compound & space group & method & computed electronic band gap [eV] \\
\hline
RbB4CN3 & Pmma & HSE06 & 2.01 \\